diffusion of the interstitial H along the coincidence interface of tetragonal MoSi2(110) with β-Si3N4(0001), matched at 3:1 surface cells, rotated by 29.9°, Si3N4 strained by 3.1% and 2.8%
functional: DFT (PBEsol)
remark: the same calculation in r2SCAN missed its lab check; an idealized interface; some host atoms leave their sites in the lowest form
diffusion barrier along [-111]: 1.45 eV
migration barrier in the plane, perpendicular to [-111]: 1.45 eV
lowest activation energy for migration along the boundary minus that in the bulk: 1.02 eV
migration barrier in the easiest direction minus the bulk's, plus the segregation energy: -0.76 eV

hydroxylated monoclinic HfO2(-111) surface (2.3 terminal OH/nm², 2.3 bridging OH/nm²), N atom (bonded to H and 2 C, and to Hf of the surface; donating an H bond to O) of intact adsorbed HNEtMe, surface coverage 0.76 nm⁻²
functional: HSE06 ΔSCF on r2SCAN+rVV10 geometries
remark: not checked against measurements
core-level N 1s binding-energy shift (relative to N bonded to H and 2 C in gaseous HNEtMe): -0.23 eV

HfSiO4 (I41/amd), P on Si's site next to a vacancy of Hf, charge -1
functional: DFT (r2SCAN)
net atomic charge from Bader analysis for one O atom 0.6 Å from the center of the defect: -1.45 e
net atomic charge from Bader analysis for one O atom 2.6 Å from the center of the defect: -1.46 e
O Bader charge averaged over 2 atoms located 2.7 Å from the center of the defect: -1.48 e
net atomic charge from Bader analysis for one Hf atom 2.7 Å from the center of the defect: 2.73 e
net atomic charge from Bader analysis for one O atom 2.8 Å from the center of the defect: -0.85 e
net Bader charge of one oxygen atom located 2.9 Å from the center of the defect, for the lower-valued of 2 kinds of site there: -1.49 e

bare tetragonal SrTiO3(001), TiO2-ended, ordered monolayer of the phosphonic acid C10H6F17O3P (R-PO(OH)2 → RPO3H* + H*, R = 1H,1H,2H,2H-perfluorodecyl, H* on a surface anion), 2.2 molecules per square nanometre, with 2 in the computational cell
functional: optB88-vdW on rev-vdW-DF2 geometries
remark: this kind of calculation missed its lab check; such changes were mostly too negative
surface-dipole contribution to the work function change on coating (vacuum-level step, no band bending): -0.01 eV

hydrolysis of Si(CH2CH2CF3)(CH3)2-OSiH3 at the Si-O bond by H2O with H3PO4 as helper, in water (cluster model of a silylated oxide or low-k film), direct mechanism with no adduct intermediate, 3 additional explicit waters, etchant concentration 1 mol/L
functional: ωB97M-V/SMD//B3LYP-D4
remark: this method missed its lab check; the change with temperature is unreliable
ΔG‡(80 °C, largest rise from reactants or any earlier minimum): 114.2 kJ mol⁻¹
log10 of the reaction rate per bond in 1/s from the Eyring equation at 80 °C with 1 M etchant: -4.0
ΔG‡(160 °C, largest rise from reactants or any earlier minimum): 131.8 kJ mol⁻¹
log10 of the reaction rate per bond in 1/s from the Eyring equation at 160 °C with 1 M etchant: -2.9

Si4O5N2 on (001)-oriented Si, interstitial H (charge -1; 7.4 Å into the Si from the interface; nearest its centre are H at 0.0 Å, Si at 1.7 Å and Si at 2.3 Å) in a stack
functional: PBEsol on HSE06 geometries
remark: atoms' shifts narrowly missed their lab check; one small model of the interface
Si 2p ΔBE due to the defect (initial state, single atom, r = 1.7 Å from the defect centre): -0.43 eV
Si 2p ΔBE due to the defect (initial state, single atom, r = 2.3 Å from the defect centre): -0.34 eV
Si 2p ΔBE due to the defect (initial state, single atom, r = 2.5 Å from the defect centre): -0.33 eV
change in Si 2p binding energy on introducing the defect (initial-state model, single atom, lower in value of 2 kinds of site 2.6 Å from the defect centre): -0.51 eV
initial-state contribution to the defect-induced Si 2p binding-energy shift ΔE_B of an individual atom 2.6 Å from the defect center (algebraically higher of 2 distinct shifts at that distance): -0.33 eV
mean initial-state Si 2p core-electron binding energy shift (ΔCEBE) induced by the defect on 2 atoms lying 2.7 Å from its centre: -0.47 eV

GeH(SiH3)(OH)-SiH3 + NH4⁺/F⁻ (aqueous Ge–Si cleavage, SiGe cluster model), 3 extra explicit H2O, preassociated etchant at 1 mol/L, alternative to the lowest path found, direct route, no adduct
functional: ωB97M-V/SMD//B3LYP-D4
remark: this method missed its lab check; ωB97M-V's barriers for Ge and SiGe are far above those from measured etch rates
ΔG‡(25 °C, largest rise from reactants or any earlier minimum): 147.2 kJ mol⁻¹

short-circuited SrIrO3(001)/wurtzite Al0.67Sc0.33N(0001)/SrIrO3(001) capacitor with IrO2-terminated electrodes, 8 cation planes thick, ordered alloy with zigzag chains of the rarer cation, cubic perovskite SrIrO3 strained to fit the film, single domain, polarity named as it started, at the interface that the polarization points away from
functional: r2SCAN+rVV10
remark: not checked against measurements; the electrode is strained by up to 5.1%; the film didn't stay uniform, so its phase and any polarization are only the starting ones; an electrode reconstructed; an interface reacted; the film reconstructed here
interfacial Al–O contact density (Al in the film, O in the electrode): 4.8 per nm²
minimum Al(film)–O(electrode) interatomic distance d_min: 1.74 angstrom
avg. contact length, film Al to electrode O: 1.78 angstrom
interfacial N–Ir contact density (N in the film, Ir in the electrode): 10.9 per nm²
minimum N(film)–Ir(electrode) interatomic distance d_min: 1.82 angstrom
avg. contact length, film N to electrode Ir: 2.05 angstrom

RhAl (Pm-3m, No. 221), Ni-for-Al substitution, chemical potentials bounded by the elemental phases or spontaneous vacancy formation, competing compounds not considered
functional: DFT (r2SCAN)
remark: not checked against measurements
solution energy of Ni under Rh-rich conditions, relative to bulk Ni: -0.29 eV
solution energy of Ni under Al-rich conditions, relative to bulk Ni: 1.50 eV

hexagonal ZnO (P63mc) in which B substitutes for 1.39% of the Zn (dopant concentration 5.9×10²⁰ cm⁻³), periodic dopants in the neutral charge state, lattice vectors of the r2SCAN-relaxed undoped host
functional: DFT (r2SCAN)
remark: the same calculation in HSE06 missed its lab check
relative change in optical effective mass due to spin-orbit coupling for the undoped host with rigid bands at the same electron density: 0.0 %

amorphous In-Ga-Zn-O (In:Ga:Zn = 2:3:1), O atom (of a hydroxyl; neighbours In at 2.20 Å (which has 6 O), In at 2.24 Å (5 O), In at 2.26 Å (5 O); H at 0.980 Å; 0.98 Å from the defect) at interstitial H (charge +1; as a hydroxyl; nearest metals Zn at 2.5 Å, Ga at 2.6 Å, In at 2.6 Å, In at 2.7 Å and In at 2.7 Å)
functional: r2SCAN ΔSCF
remark: a learned potential made the glass; without the cell's charged background, about 0.2 eV higher per unit of positive charge
ΔE_B(O 1s) with respect to the pristine-film O average: 1.40 eV

NiAl (Pm-3m, No. 221), free-standing 0.91 nm diameter [100] nanowire, 16-atom Al8Ni8 repeat unit
functional: DFT (r2SCAN)
remark: magnetic here, unlike the bulk, perhaps spuriously; functionals differ widely on its moments; another spin state competes; another spin state is nearly tied, and may conduct very differently
lowest site magnetic moment (largest moment taken as positive): 0.00 Bohr magnetons
sum of local magnetic moments per 16-atom cell: 1.64 Bohr magnetons

hydroxylated α-Al2O3(0001) with 15.3 bridging OH per nm², reaction O-Al(OMe)2* + H2O → O-Al(OH)(OMe)* + MeOH (co-reactant's ligand exchange; following O-H* + Al(OMe)3 → O-Al(OMe)2* + MeOH; the grafted Al is bonded to one O and two OH of the surface), lateral cell size 1.37 nm²
functional: r2SCAN+rVV10
remark: charges from the smooth valence density
transition-state Bader charge of the reacting aluminum atom: 2.51 e
transition-state Bader charge of the reacting hydrogen atom: 0.64 e

bare Pt(111), Pt atom (in C9H15Pt; bonded to 8 C) of the adsorbed product of the step Pt(MeCp)Me3 → C9H15Pt* + H* (Pt(MeCp)Me3 dissociates at a C-H bond of the ring's methyl), coverage 0.94 per nm²
functional: PBEsol ΔSCF on r2SCAN+rVV10 geometries
remark: not checked against measurements; the program warned about the relaxation's electronic state; the product may have lower forms; a charge-transfer final state, so the main line may lie higher; less sure for a transition metal in a compound
core-level Pt 4f7/2 binding-energy shift (relative to Pt bonded to 8 C in gaseous Pt(MeCp)Me3, after adding the adsorbate-free surface's work function): -0.14 eV

ZnInGaO4 (R3m, No. 160), As-for-In substitution, ordered cell, neutral defect density 1e20 cm⁻³
functional: HSE06 (partly with r2SCAN force constants) + T-matrix and Boltzmann transport
remark: the same calculation in r2SCAN missed its lab check; the real, disordered material conducts heat much less well
mean phonon scattering rate at 1.5 THz due solely to defect-induced IFC changes: 1.5 ns⁻¹

amorphous In-Ga-Zn-O (In:Ga:Zn = 4:1:1), Ga atom (bonded to 4 O; 3.91 Å from the defect) at an O vacancy (charge +2; the missing O was bonded to 4 In; nearest metals In at 2.2 Å, In at 2.5 Å, In at 2.5 Å, In at 2.6 Å and In at 3.1 Å)
functional: DFT (r2SCAN)
remark: not checked against measurements; a learned potential made the glass; without the cell's charged background, about 0.2 eV higher per unit of positive charge; with the core hole its sign may differ
ΔE_B(Ga 1s, initial state) with respect to the pristine-film Ga average: 0.21 eV
Ga 1s BE shift (initial state only, same atom, defective minus pristine): 0.09 eV

Mg3CdTe4 (P-43m, No. 215), Pb-for-Mg substitution, chemically ordered alloy
functional: DD-RSH-CAM
E_ZPL (electron capture, initial charge +1): 2.21 eV
relaxation energy for electron capture in charge state +1: 0.28 eV
mean phonon energy ħω for electron capture at q = +1: 21 meV
lower bound to the Huang-Rhys S factor for electron capture at a centre in charge state +1: 13.7
classical nonradiative multiphonon (NMP) barrier for electron capture in charge state +1: 3.28 eV
luminescence band maximum for radiative capture of an electron by the defect with charge +1: 1.93 eV

InGaZnO4 (R3m) with Br on 2.78% of the O sites (1.4×10²¹ cm⁻³), crystal with Ga and Zn in separate layers, periodic array of neutral dopants, site beside 1 Ga and 3 Zn, at the undoped r2SCAN lattice, site symmetry m
functional: DFT (r2SCAN)
remark: not checked against measurements; the cell's shape limits the site symmetry
average distance from Br to its nearest neighbors: 2.450 angstrom
min. NN distance of Br: 2.421 angstrom
length of the longest bond between bromine and its nearest neighbours: 2.536 angstrom
shift of Br away from its nominal lattice site: 0.33 angstrom
average first-shell distance around the replaced atom in the undoped lattice: 1.988 angstrom

polar orthorhombic (Pca21) Hf0.5Zr0.5O2 with N on 3.12% of the anion sites and compensating vacancies on 1.56% of the O sites, (111) film with ε_xx = ε_yy = 0% in the film plane, one Hf16Zr16O61N2 SQS supercell, homogeneous reversal via space group Pbcm, O atoms traversing the cation planes
functional: HSE06 on r2SCAN+rVV10 geometries
computed bandgap energy (at the transition state): 4.12 eV

Pd2Si (P-62m, No. 189), vacancy-mediated migration of In, Pd sublattice, paired with V_Pd, rich limits at the elemental references or the onset of spontaneous vacancy formation, other compounds not considered
functional: PBEsol on r2SCAN geometries
remark: the same calculation in r2SCAN missed its lab check; diffusion in real samples may be far faster
activation energy for diffusion including vacancy formation in the palladium-rich limit: 2.89 eV
activation energy for diffusion including vacancy formation in the silicon-rich limit: 1.75 eV

SiH2Cl* on TaSi2(10-12) (Si-terminated) with 9.2 Cl per nm² pre-adsorbed, lateral cell area: 1.53 nm²
functional: rev-vdW-DF2
remark: the surface itself rearranges; the layer rearranges into a higher form than its reference, and a lower one may exist; the layer has a lower arrangement that the search missed; may include a further rebuilding of the surface; the layer is metastable
minimum Si(ads)-Si(surf) bond distance: 2.39 angstrom
longest Si-H bond length in the adsorbate: 1.49 angstrom
adsorbate Si–Cl bond length: 2.08 angstrom

4H-SiC, pair made of a B-for-Si substitution and a C antisite on the Si site, 4H polytype, charge 0, C1 symmetry, local vibrational mode: the 3rd highest of 5 found about its light atoms, mostly of atoms other than the defect's C and B, in a phonon gap
functional: DFT (r2SCAN)
remark: further local modes may be missing
mode KE fraction on one C at 1.64 Å from defect B (higher of 2 values): 0.35
mode KE fraction on one C at 1.64 Å from defect B (lower of 2 values): 0.12
fractional contribution to the mode kinetic energy from a C atom in the neighbourhood of the defect: 0.06
mode KE fraction on one C (1.65 Å from defect B): 0.04
fraction of the mode's kinetic energy localized on the defect's B atom: 0.04
fraction of the mode's kinetic energy on one C atom 1.68 Å from the defect C atom: 0.03

free-standing GeO2 in the rutile structure (P42/mnm, (110) slab, thickness = 6 cation layers), 2×1 supercell, non-passivated, 2 La_Ge and 1 V_O in each 36 Å² cell, dopants placed in the outermost cation layer
functional: r2SCAN+rVV10
remark: this method missed its lab check
segregation energy E_seg relative to the centre of the film (negative if favourable): -1.116 eV per La

magnesium and silicon co-doped AlN, hexagonal BN-like polymorph with planarity enforced, 16.7% and 16.7% of cation sites respectively, -3% biaxial strain relative to the wurtzite phase's (0001) plane, one Al32Mg8Si8N48 SQS cell
functional: DFT (PBEsol)
remark: not checked against measurements
energy above the wurtzite film: 614.9 meV per formula unit

Si diffusion along the coincidence interface of Cu(111) with bcc Ta(110), surface cell ratio 14:10, misorientation 10.2°, Ta strain ε1 = 3.1%, ε2 = -2.7%
functional: DFT (r2SCAN)
remark: this method missed its lab check; an idealized interface; may depend on the cell's width
E_m(Si_Cu–V_Cu) along [-101]: 1.15 eV
E_m(Si_Cu–V_Cu) along [1-21]: 1.15 eV

a CuInP2S6-type monolayer of CuInP2Se6, at -1% biaxial strain, uniform polarization reversal at fixed lattice, starting with the dipole pointing up, s is the path length over all atoms
functional: r2SCAN+rVV10
remark: not checked against measurements
energy relative to the initial state at s = 0.28 Å: 17.1 meV per 10-atom cell
energy relative to the initial state at s = 0.55 Å: 46.4 meV per 10-atom cell
energy relative to the initial state at s = 0.83 Å: 68.9 meV per 10-atom cell
energy relative to the initial state at s = 1.1 Å: 80.8 meV per 10-atom cell
energy relative to the initial state at s = 1.39 Å: 83.3 meV per 10-atom cell

monoclinic ZrO2, pair made of a Ge-for-Zr substitution and an O interstitial, +1 charge state, S = 1/2, symmetry close to C1
functional: PBEsol on HSE06 geometries
total spin population on the Ge atoms: 0.00 electrons
total spin population on the O atoms: 1.01 electrons
total spin population on the Zr atoms: 0.00 electrons

GaN(10-10), with one NH2 on each top Ga and one H on each top N, O atom (in CO; bonded to C; accepting an H bond from N) of reacted CO (turned into CH2NO (with NH2 from the slab, on Ga)), coverage 1.01 per nm²
functional: r2SCAN+rVV10
remark: other products may be lower
d_O-C: 1.23 angstrom
d(H···A) of the H-bond accepted from N: 2.08 angstrom
perpendicular height above the outermost heavy atom of the adsorbate-free substrate: 0.9 angstrom

Si_i point defect near the SiO2-on-Si3N4 interface, interface 1, 0.5 Å into a-SiO2, charge +2: bonded to 1 N + 3 O, charge -1: bonded to 1 O + 1 Si
functional: hybrid DFT (HSE06)
remark: one site in one model; shallow levels aren't counted; includes a wider rearrangement of the stack; probably a metastable form; the defect moves or rebonds away from this site
energetically favored charge state with the Fermi level at the top of the valence band of amorphous Si3N4: 2 e

w-AlN, pair made of a B-for-Al substitution and a Zr-for-Al substitution, charge 0, spin 1/2, about C1 symmetry, nucleus: Al with 4 N at 1.89 to 1.91 Å, 5.31 Å from the atom with the most spin
functional: DD-PBE0 on HSE06 geometries
remark: the sign means little, as η is near 1
²⁷Al nuclear quadrupole coupling constant (NQCC): -1.31 MHz

(101)-oriented alpha-cristobalite SiO2 with 4.9 Q3 Si-OH surface sites per nm², band of the O-H stretch of weakly hydrogen-bonded OH bonded to Si (the higher in wavenumber of 2 such; one mode per cell) at the reacting site before the step O-HfI3* + H → O-HfI2* + HI (earlier: HfI4 binds at O-H and loses I as HI), A_cell = 1.6 nm²
functional: DFT (PBEsol)
remark: not checked against measurements
per-cell infrared absorption intensity for light polarized normal to the surface: 250 km/mol

LaF3(0001), ligand transfer F* + SiHCl(CH3)2 → H* + SiFCl(CH3)2, which hands H to a top La atom (originally bonded to 9 F), 1.33 nm² cell
functional: ωB97M-V//r2SCAN+rVV10
remark: not checked against measurements; a ligand lies under the surface in that form
E_rxn for the most stable form of the surface found, isolated reactants to isolated products: 0.86 eV